crystal; symmetry; method; result
orthorhombic CrAu14Sn; Amm2; r²SCAN; net moment 0.00 μB/atom
tetragonal LaFeNiAs2; I-4m2; r²SCAN; "plasma frequency 2.23 eV; rms Fermi velocity 2.44 ×10⁵ m/s; resistivity times mean free path 25.9 ×10⁻¹⁶ Ω m²; lowest plasma frequency 1.96 eV; highest plasma frequency 2.36 eV; resistivity times mean free path along best axis 23.5 ×10⁻¹⁶ Ω m²"
orthorhombic HfZr5Ti2; Immm; r²SCAN; volume 21.8 Å³/atom
rhombohedral Cs6PaO6; R-3; r2SCAN+rVV10; states at the Fermi level 0.54 per eV per atom
hexagonal Sc6NiSi2; P-62m; r²SCAN; volume 19.8 Å³/atom
IrAsO4; I41md; r²SCAN; resistivity times mean free path along worst axis 72.7 ×10⁻¹⁶ Ω m²
LaGdOs2P2O2; P4mm; r²SCAN; net moment 0.00 μB/atom
monoclinic Co3Sn5Ge; C2/m; r²SCAN; bulk modulus 86 GPa
tetragonal La2Cu4AgSn3; P-4m2; r²SCAN; "mean Bader charge (La) 1.53 e; mean Bader charge (Cu) -0.38 e; mean Bader charge (Ag) -0.37 e; mean Bader charge (Sn) -0.39 e"
Ba2SiSe4; Ama2; HSE06; calculated band gap 3.48 eV
tetragonal Ag3SiTe4; I-42m; r2SCAN+rVV10; "absorption of a small sphere in water (400 to 700 nm) 7.1 μm²/μm³; absorption of a small sphere in water (700 to 1350 nm) 12 μm²/μm³"
MgCrV3S8; R3m; r²SCAN; "log moment slope with log volume 0.41; hydrostatic bulk modulus 68.8 GPa"
orthorhombic In5Sn7; Pmm2; r²SCAN; resistivity times mean free path along worst axis 12.7 ×10⁻¹⁶ Ω m²
orthorhombic CaYNi2Ge4; Amm2; r²SCAN; mean interband ε2 from 800 to 2500 nm 25
trigonal Rb2Sn2SbAs; P3m1; r2SCAN+rVV10; "nearest neighbours (Sn–As) 2.78 Å; nearest neighbours (Sn–Sb) 2.87 Å; nearest neighbours (Rb–As) 3.43 Å; nearest neighbours (Rb–Sb) 3.62 Å"
trigonal CsPa(PO4)2; P-3; HSE06; "calculated least direct gap 4.52 eV; calculated band gap with spin-orbit coupling 4.35 eV; calculated least direct gap with spin-orbit coupling 4.35 eV"
tetragonal Y2CuGa; P4/mmm; r²SCAN; "wavelength (dip in reflectance) 420 nm; reflectance (dip in reflectance) 46 %"
orthorhombic BaSr3Pb2; Pmc21; r²SCAN; volume 40.8 Å³/atom
triclinic C13H9NO5; P-1; HSE06; "calculated least direct gap 3.74 eV; calculated band gap with spin-orbit coupling 3.60 eV"
cubic RhAl2; Fd-3m; r²SCAN; "reflectance (450 nm) 52 %; reflectance (550 nm) 54 %; reflectance (633 nm) 56 %; reflectance (650 nm) 55 %"
monoclinic Ti3Pd2Cu2As4; Pm; r²SCAN; "electrons per atom (filled shells, As 4s) 1.6; band centre from the Fermi level (filled shells, As 4s) -12.17 eV; electrons per atom (filled shells, As 4p) 3.9; band centre from the Fermi level (filled shells, As 4p) -4.26 eV"
monoclinic Y2Mn4Al3C3; C2/c; r²SCAN; calculated band gap 0.00 eV
YRh2Au; P4/mmm; r²SCAN; "sizes of spin moments (with spin-orbit coupling, Rh) 0.43 μB; net spin moment (with spin-orbit coupling) 0.82 μB per formula unit"
tetragonal SrCuGa3; I4mm; r²SCAN; volume 19.6 Å³/atom
C7H12N4O3S; P21; r2SCAN+rVV10; "electron mass (along a) 0.96 m_e; electron mass (along b) 2.3 m_e"
orthorhombic TiCu4Al; Cmmm; r²SCAN; resistivity times mean free path along worst axis 24.5 ×10⁻¹⁶ Ω m²
monoclinic CsYSiO4; P21/m; r²SCAN; volume 17.2 Å³/atom
monoclinic CsNiO2; C2/m; r2SCAN+U; "effective density of valence states at 300 K 4.2e+20 per cm³; distance to the next valence band of its spin 0.00 eV; distance to the valence top of the other spin 0.02 eV"
triclinic SrCaBiAmO6; P-1; r²SCAN; "mean Bader basin volume (Sr) 16.6 Å³; mean Bader basin volume (Ca) 12.8 Å³; mean Bader basin volume (Bi) 17.0 Å³; mean Bader basin volume (Am) 14.7 Å³; mean Bader basin volume (O) 15.0 Å³"
tetragonal TbRh2Si2; I4/mmm; r²SCAN; "reflectance (450 nm) 40 %; reflectance (550 nm) 55 %; reflectance (633 nm) 56 %; reflectance (650 nm) 58 %"
monoclinic Ca2CmSbO6; Pc; r²SCAN; "other spins edge below the valence band top 0.63 eV; other spins edge above the conduction band bottom 0.07 eV"
YCu2AlSi; I4mm; r²SCAN; "mean Bader charge (Y) 1.68 e; mean Bader charge (Cu) -0.91 e; mean Bader charge (Al) 1.17 e; mean Bader charge (Si) -1.03 e"